Computed values

crystal  symmetry  theory  result
K3ScTa2O9  P-3m1  HSE12s  C33 255.9 GPa; C44 111.5 GPa; polycrystalline Poisson's ratio ν (Hill average) 0.256
Sc7Co2Se2  Imm2  PBEsol  average volume per atom 18.8 Å³ per atom